Within r²SCAN, hydrogen grain boundary diffusion in fcc iridium at the Σ9 (221)[1-10] symmetric tilt GB (remark: this method missed its lab check) is found to have an energy penalty for substitutional occupancy by H relative to its most stable state there of 1.19 eV and a relative stability of the H interstitial (energy above the lowest-energy H state there) of 0.00 eV.